formula	symmetry	case	method	remark	result
MnRhP4	P2/m	(110) surface, 7.3 Å film	LDA	doubtful	surface energy 1.7 J/m²
Fe4NiPd3B8	Cm	-	revPBE	doubtful	density of states within about 0.4 eV of the Fermi level 0.395 states/eV per atom